Calculated properties

At the rev-vdW-DF2 level, rhombohedral La₂PtTe [R3̄m] shows a lowest optical phonon at the zone centre (negative if imaginary) of 78.92 cm⁻¹.
According to r2SCAN+rVV10, Pb2TeBr2 [R-3m] has a lowest optical phonon at the zone centre (negative if imaginary) of 41.02 cm⁻¹.
According to rSCAN, Sc6Al2O [Fm-3m] has a volume of 19 Å³/atom.
According to DFT (r2SCAN), cubic Fr₂TlScCl₆ [Fm3̄m] has a formation energy of -2.2 eV/atom.
Experimentally, unstrained BeO (beta, tetragonal, P42/mnm) has a density of 2.69 g/cm³. Experimentally, unstrained BeO (β, P42/mnm) has a = 4.75, c = 2.74 Å. At the hybrid DFT (HSE06) level, BeO [P42/mnm] (+1% uniaxial strain along [110]) shows a lattice constant a of 4.616 Å, a lattice constant c of 2.673 Å, a density of 2.917 g/cm³, a mean distance to the nearest neighbour of 1.614 Å, a shortest distance from Be to its first shell of neighbours of 1.611 Å and a longest distance from Be to its first shell of neighbours of 1.670 Å.
At the MS2 level, monoclinic MgAg₂SnSSe₃ [Cm] shows an electron effective mass of 0.12 m_e.
According to DFT-LDA, RbKZn2Sb2 [P-3m1] has a lowest optical phonon at the zone centre (negative if imaginary) of 39.56 cm⁻¹.
According to r2SCAN+rVV10, monoclinic Pt₂S₃Se [Pm] has a lowest optical phonon at the zone centre (negative if imaginary) of 107.2 cm⁻¹.